With PBEsol on rescaled r2SCAN geometries, we obtain for an unsupported (100) film with a thickness of 5.08 nm, made of titanium mononitride (TiN) (Fm-3m, no. 225) (24-atomic-layer-thick film) (remark: not checked against measurements) an excess energy over the bulk crystal (0 K) of 0.034 eV/atom and an excess energy per nominal surface area (0 K) of 1.48 J/m².
With transition-state theory on HSE06-D3(BJ)//r2SCAN+rVV10, we obtain for the reaction O-Al(iBu)2* + H2O → O-Al(iBu)(OH)* + isobutane (co-reactant's ligand exchange; following O-H* + Al(iBu)3 → O-Al(iBu)2* + isobutane; the grafted Al is bonded to one O and one OH of the surface) on α-cristobalite SiO2(101) with a single-silanol surface concentration of 4.9 × 10¹⁴ cm⁻² (calculated in a cell of 1.63 square nanometers) (remark: r2SCAN+rVV10 missed its lab check on barriers) a log10 of the rate constant of crossing the barrier in s⁻¹ (from the adsorbed state, 400 °C) of 7.8.
Calculations on an additional Br atom in a-Ru50Ta50 (in one cell, at the highest saddle of the easiest endless path, with nearby atoms Ru 2.43, Ta 2.49, Ta 2.50, Ru 2.53, Ta 2.62, Ru 2.70, Ru 2.76 Å away) with r²SCAN (remark: a learned potential made the glass; no mode is imaginary here, as the unstable one also moves the host) yield a vibrational frequency of Br in the fixed host (lowest of three modes) of 118 cm⁻¹, a vibrational frequency of Br in the fixed host (middle of three modes) of 186 cm⁻¹ and a vibrational frequency of Br in the fixed host (highest of three modes) of 260 cm⁻¹.
Calculations on CH3COH* → CH3CO* + H* on Pt(111) with RPBE//rev-vdW-DF2 yield an activation barrier from the adsorbed reactant of 0.22 eV.